Computed values

At the r2SCAN level, the Sr-Mg-In compound SrMg<sub>5</sub>In<sub>6</sub> in Cmmm shows a unit-cell parameter a of 4.713 Å, a b of 14.11 Å, a c lattice constant of 8.803 Å, a volumetric mass density of 5.093 g/cm³, a mean distance to the closest neighbouring atom of 3.106 Å and a minimum interatomic distance of 3.063 Å.
At the HISS level, a (110)-oriented surface of Nb-Cr compound Nb<sub>3</sub>Cr in Fm-3m (11.2 Å film) (remark: doubtful: it includes the strain energy of another functional's geometry) shows a surface formation energy of 2.55 J/m2.
According to r2SCAN, a (11-20)-oriented surface of calcium bismuth oxide CaBi<sub>2</sub>O<sub>6</sub> in P-31m (8.3 Å film) has a surface formation energy of 1.15 J/m2.
At the vdW-DF3-opt1 level, the Mg-Ti-Ta compound MgTiTa in P4/nmm shows an elastic modulus C<sub>33</sub> of 85.10 GPa, an elastic modulus C<sub>44</sub> of 62.04 GPa and a ν (Hill average) of 0.278.
According to optB88-vdW, the point defect As<sub>Sb</sub> (next to 3 Ca, 1 Hf and 2 Zr) in calcium hafnium zirconium antimonide Ca<sub>2</sub>HfZrSb<sub>4</sub> in P2/m (1 in 16) has a DOS within ~0.4 eV of E<sub>F</sub> of 0.255 states/eV per atom.
At the PBEsol level, the (100) surface of ZnIn8 in I4/mmm (9.9 Å film) shows a workfunction of 3.88 eV.
According to HSE06, a (110)-oriented surface of strontium lead sulfide Sr<sub>4</sub>PbS<sub>5</sub> in I4/m (6.7 Å film) has an ionization potential of 4.46 eV.
At the LDA level, AlScRb$_{2}$F$_{4}$Cl$_{4}$ in I4/mmm, No. 139 shows an incompressibility of 58 GPa.
At the PET-MAD-S 1.6 (machine-learned potential) level, Cd<sub>3</sub>MgSTe<sub>3</sub> in P3m1 shows a shear modulus (VRH average) of 13.37 GPa, an E<sub>VRH</sub> of 36.21 GPa, an elastic modulus C<sub>11</sub> of 59.89 GPa, an elastic modulus C<sub>12</sub> of 32.88 GPa, an elastic modulus C<sub>13</sub> of 28.94 GPa and an elastic modulus C<sub>33</sub> of 70.89 GPa.
At the r2SCAN level, the neutral point defect Te<sub>Hf</sub> (11-fold site) in hafnium platinum telluride Hf<sub>6</sub>PtTe<sub>2</sub> in P31m (27-atom cell) shows a DOS within ~0.4 eV of E<sub>F</sub> of 0.587 states/eV per atom.
According to r²SCAN+D3(BJ), a sheet of WMo2S3Te3 in Cm (1 layer) (remark: doubtful) has an ionization potential of 5.99 eV.
At the r2SCAN level, a (010)-oriented As<sub>2</sub>B<sub>4</sub>PSb surface in Cm (3.4 Å film) shows a surface formation energy of 1.04 J/m2.
According to HSE06, Ni substituting for Co (site 2 of 4) in Mn3Co7Pt2 in Pm (1 in 14) (remark: doubtful: the cell isn't fully relaxed) has a DOS within ~0.4 eV of E<sub>F</sub> of 0.250 states/eV per atom, a spin polarisation of the electronic states near the Fermi level of -19.94 %, a net magnetic moment of the simulation cell (spin only) of 52.75 μB and a highest spin moment of any atom of 4.163 μB.
At the r²SCAN+D3(BJ) level, a neutral Zr vacancy (site 2 of 2) in HfZr2PtTe8 in P3m1 (36-atom cell) (remark: doubtful: the cell's symmetry or starting geometry may have kept it from a lower structure) shows a mean radial displacement of the defect's first coordination shell (positive outward) of 0.309 Å and a maximum atomic displacement in the host lattice of 0.778 Å.
At the HSE03 level, FeNS in Pmn2<sub>1</sub> shows a DOS within ~0.4 eV of E<sub>F</sub> of 0.030 states/eV per atom, a spin polarisation of the electronic states near the Fermi level of -68.03 % and a highest spin moment of any atom of 1.004 μB.
At the PBEsol level, the radium iodide RaI<sub>4</sub> in P-1 shows an incompressibility of 13 GPa.
According to PBEsol, Ca2Ni4InSb3 in P-4m2 has a DOS within ~0.4 eV of E<sub>F</sub> of 0.553 states/eV per atom.
At the HSE06 level, the neutral point defect V<sub>Ta</sub> in C<sub>2</sub>N<sub>2</sub>Nb<sub>3</sub>Ta in P-6m2 (32-atom cell) shows a DOS within ~0.4 eV of E<sub>F</sub> of 0.274 states/eV per atom.
At the BEEF-vdW level, a (110)-oriented surface of Mo-Ni-Zn compound MoNi<sub>2</sub>Zn in P4/mmm (7.4 Å film) shows a DOS within ~0.2 eV of E<sub>F</sub> of 0.717 states/eV per atom.
At the vdW-DF3-opt2 level, the point defect Nb<sub>Mo</sub> (site 6 of 7) in Ti-Mo compound Ti<sub>3</sub>Mo<sub>13</sub> in Amm2 (1 in 26) shows a DOS within ~0.4 eV of E<sub>F</sub> of 0.652 states/eV per atom.
At the r2SCAN level, CoGe<sub>6</sub>Mg<sub>7</sub>O<sub>21</sub> in P1 (far pair) (remark: doubtful) shows a net magnetic moment of the simulation cell (spin only) of 10 μB and a highest spin moment of any atom of 3.223 μB.
According to r2SCAN, the neutral point defect B<sub>i</sub> in Mg-Pt-Ga compound MgPt<sub>5</sub>Ga in P4/mmm (28-atom cell) has a DOS within ~0.4 eV of E<sub>F</sub> of 0.601 states/eV per atom.
At the PET-OMat-S+D3(BJ) (machine-learned potential) level, BiSbSTeSe in Cm shows a mean atomic volume of 28.6 Å³/atom.
At the r2SCAN level, a (110)-oriented GeSi<sub>3</sub>VW surface in P4mm (11.3 Å film) shows a workfunction of 4.18 eV.
According to rVV10, Mn substituting for Ta in TaS2 in R-3m (1 in 8) has a DOS within ~0.4 eV of E<sub>F</sub> of 0.489 states/eV per atom, a spin polarisation of the electronic states near the Fermi level of -10.63 % and a highest spin moment of any atom of 2.011 μB.
At the vdW-DF-cx level, the (010) surface of Mg6InBi5 in P-1 (13.1 Å film) shows a workfunction of 3.92 eV.
At the HSE06 level, a (001)-oriented surface of barium strontium germanide BaSrGe<sub>3</sub> in Cmcm (8.4 Å film) (remark: doubtful: it includes the strain energy of another functional's geometry) shows a surface formation energy of 0.49 J/m2.
According to PBEsol, the point defect Y<sub>Ag</sub> in φ-AgIn<sub>2</sub> (12.5% Y) has a DOS within ~0.4 eV of E<sub>F</sub> of 0.408 states/eV per atom.
At the r2SCAN level, the (10-11) surface of alpha-quartz GeO2 in P3121 (3.4 Å film) shows an ionization potential of 7.21 eV.
According to r2SCAN, the (11-20) surface of LaCo2 in P6/mmm (3.9 Å film) has a net spin moment of 0.90 μ_B/atom.
At the r²SCAN+SOC level, the point defect Be<sub>Sn</sub> in Ir-Sn compound IrSn<sub>2</sub> in Fm-3m (6.25% Be) shows a DOS within ~0.4 eV of E<sub>F</sub> of 0.442 states/eV per atom.
According to PBEsol, the neutral point defect V<sub>Al</sub> in Au-Cu-Al compound Au<sub>7</sub>CuAl<sub>2</sub> in I4/mmm (30-atom cell, from the pure elements) has an E<sub>form</sub> of 1.66 eV.